{"formula": "ScIn2Ga", "sg": "P4/mmm", "xc": "DFT-r2SCAN", "shear modulus [GPa]": 27.8, "Young's modulus [GPa]": 73.6, "Poisson ratio": 0.32, "density [g/cm³]": 6.86, "hydrostatic bulk modulus [GPa]": 69.7, "universal anisotropy index": 0.16}
{"formula": "Na₂Mg₂(C₂O₄)₃·2H₂O", "sg": "P2₁/c", "xc": "r2SCAN+rVV10", "shear modulus [GPa]": 16.0, "Young's modulus [GPa]": 41.4, "Poisson ratio": 0.30, "density [g/cm³]": 2.16, "hydrostatic bulk modulus [GPa]": 26.4, "universal anisotropy index": 2.3}
{"formula": "V8Mo3", "sg": "C2/m", "xc": "DFT-r2SCAN", "shear modulus [GPa]": 42.1, "Young's modulus [GPa]": 118, "Poisson ratio": 0.41, "density [g/cm³]": 7.58, "hydrostatic bulk modulus [GPa]": 213, "universal anisotropy index": 3.4}
{"formula": "C₁₀H₁₅Br₂N₃Zn", "sg": "P1̄", "xc": "r2SCAN+rVV10", "shear modulus [GPa]": 3.8, "Young's modulus [GPa]": 10.3, "Poisson ratio": 0.34, "density [g/cm³]": 2.04, "hydrostatic bulk modulus [GPa]": 10.5, "universal anisotropy index": 2.1}
{"formula": "Fe2IrPt", "sg": "I4/mmm", "xc": "DFT-r2SCAN", "shear modulus [GPa]": 110, "Young's modulus [GPa]": 285, "Poisson ratio": 0.30, "density [g/cm³]": 15.2, "hydrostatic bulk modulus [GPa]": 234, "universal anisotropy index": 0.87}
{"formula": "Fe₂Y₃Si₃", "sg": "Cmcm", "xc": "DFT-r2SCAN", "shear modulus [GPa]": 68.6, "Young's modulus [GPa]": 165, "Poisson ratio": 0.20, "density [g/cm³]": 5.09, "hydrostatic bulk modulus [GPa]": 92.1, "universal anisotropy index": 0.34}
{"formula": "FePd5Zn4", "sg": "P4/mmm", "xc": "DFT-r2SCAN", "shear modulus [GPa]": 52.1, "Young's modulus [GPa]": 141, "Poisson ratio": 0.35, "density [g/cm³]": 10.1, "hydrostatic bulk modulus [GPa]": 156, "universal anisotropy index": 2.1}
{"formula": "Au₂Fe₃", "sg": "I4/mmm", "xc": "DFT-r2SCAN", "shear modulus [GPa]": 42.9, "Young's modulus [GPa]": 118, "Poisson ratio": 0.38, "density [g/cm³]": 13.1, "hydrostatic bulk modulus [GPa]": 160, "universal anisotropy index": 1.5}